First-principles data

Formula & Symmetry & Functional & Result \\
\hline
Ti$_{4}$CuAg & P4/mmm & DFT-r2SCAN & unscreened free-electron (Drude) plasma energy 3.02 eV; smallest principal Drude plasma energy ħω_p 2.68 eV; position of the lowest plasmon resonance 12.35 eV; Q$_{LSP}$ (−ε′/ε″) at 633 nm 0.05; absorptance averaged over the solar spectrum in the opaque limit 40 %; luminous transmittance of a 10 nm thick film 16 % \\
CeBeH$_{5}$ & Imm2 & DFT-r2SCAN & unscreened free-electron (Drude) plasma energy 1.20 eV; smallest principal Drude plasma energy ħω_p 1.08 eV; position of the lowest plasmon resonance 15.35 eV; absorptance averaged over the solar spectrum in the opaque limit 77 %; luminous transmittance of a 10 nm thick film 70 %; energy width ΔE of the hyperbolic window 0.00 eV \\
Ca4MgZnGa2 & R-3m & DFT-r2SCAN & unscreened free-electron (Drude) plasma energy 4.05 eV; position of the lowest plasmon resonance 11.01 eV; Q$_{LSP}$ (−ε′/ε″) at 633 nm 0.27; absorptance averaged over the solar spectrum in the opaque limit 36 %; luminous transmittance of a 10 nm thick film 28 %; energy width ΔE of the hyperbolic window 0.00 eV \\
Ti2RuRh & Fm-3m & DFT-r2SCAN & unscreened free-electron (Drude) plasma energy 4.64 eV; position of the lowest plasmon resonance 10.67 eV; absorptance averaged over the solar spectrum in the opaque limit 44 %; luminous transmittance of a 10 nm thick film 21 %; average interband ε₂ between 800 and 2500 nm 31 \\
CuAu$_{4}$Ga$_{2}$ & R$\bar{3}$m & DFT-r2SCAN & unscreened free-electron (Drude) plasma energy 7.36 eV; smallest principal Drude plasma energy ħω_p 6.17 eV; Q$_{LSP}$ (−ε′/ε″) at 633 nm 2.5; absorptance averaged over the solar spectrum in the opaque limit 21 %; luminous transmittance of a 10 nm thick film 46 %; energy width ΔE of the hyperbolic window 0.00 eV \\
La2Ni2Cu & P4/mbm & DFT-r2SCAN & unscreened free-electron (Drude) plasma energy 3.54 eV; smallest principal Drude plasma energy ħω_p 3.48 eV; position of the lowest plasmon resonance 11.15 eV; Q$_{LSP}$ (−ε′/ε″) at 633 nm 0.22; absorptance averaged over the solar spectrum in the opaque limit 38 %; luminous transmittance of a 10 nm thick film 23 % \\
Sc$_{6}$P$_{2}$TeSe$_{3}$ & C2/m & DFT-r2SCAN & unscreened free-electron (Drude) plasma energy 2.47 eV; smallest principal Drude plasma energy ħω_p 1.63 eV; position of the lowest plasmon resonance 1.76 eV; extent of the optically clear region above the plasmon energy 0.00 eV; absorptance averaged over the solar spectrum in the opaque limit 57 %; luminous transmittance of a 10 nm thick film 64 % \\
NiCuSn$_{4}$ & P4/mmm & DFT-r2SCAN & unscreened free-electron (Drude) plasma energy 6.43 eV; smallest principal Drude plasma energy ħω_p 6.23 eV; position of the lowest plasmon resonance 14.13 eV; Q$_{LSP}$ (−ε′/ε″) at 633 nm 0.68; absorptance averaged over the solar spectrum in the opaque limit 28 %; luminous transmittance of a 10 nm thick film 17 % \\
ScPd9Zn2 & P4/mmm & DFT-r2SCAN & unscreened free-electron (Drude) plasma energy 4.48 eV; smallest principal Drude plasma energy ħω_p 3.87 eV; absorptance averaged over the solar spectrum in the opaque limit 36 %; luminous transmittance of a 10 nm thick film 16 %; energy width ΔE of the hyperbolic window 0.00 eV; average interband ε₂ between 800 and 2500 nm 36 \\
Mn$_{2}$GaAl & P4/mmm & DFT-r2SCAN & unscreened free-electron (Drude) plasma energy 3.75 eV; smallest principal Drude plasma energy ħω_p 3.02 eV; position of the lowest plasmon resonance 16.76 eV; absorptance averaged over the solar spectrum in the opaque limit 45 %; luminous transmittance of a 10 nm thick film 28 %; energy width ΔE of the hyperbolic window 0.00 eV \\
Sr$_{2}$Ag$_{4}$ZnGa$_{3}$ & P$\bar{4}$m2 & DFT-r2SCAN & unscreened free-electron (Drude) plasma energy 5.23 eV; smallest principal Drude plasma energy ħω_p 4.44 eV; position of the lowest plasmon resonance 10.03 eV; Q$_{LSP}$ (−ε′/ε″) at 633 nm 1.2; absorptance averaged over the solar spectrum in the opaque limit 26 %; luminous transmittance of a 10 nm thick film 34 % \\
CaNiIr$_{2}$Al$_{4}$ & R$\bar{3}$m & DFT-r2SCAN & unscreened free-electron (Drude) plasma energy 4.27 eV; smallest principal Drude plasma energy ħω_p 1.96 eV; position of the lowest plasmon resonance 17.24 eV; Q$_{LSP}$ (−ε′/ε″) at 633 nm 0.32; absorptance averaged over the solar spectrum in the opaque limit 42 %; luminous transmittance of a 10 nm thick film 31 % \\